Calculated properties

Task: estimate the HSE06 result for interstitial C in monoclinic ZrO2 (P21/c) (charge -1, spin 1/2, about C1 symmetry, nucleus: Zr with 7 O at 2.13 to 2.33 Å and 1 C at 2.19 Å, 2.19 Å from the atom with the most spin) (remark: this charge is never the stable one).
Answer: quadrupole coupling eQVzz/h of ⁹¹Zr -20.8 MHz, field-gradient asymmetry η 0.42, net spin on the atom (in its Voronoi cell) 0.025 electrons, net s spin on the atom (in its PAW sphere) 0.003 electrons, net p spin on the atom (in its PAW sphere) 0.001 electrons and net d spin on the atom (in its PAW sphere) 0.012 electrons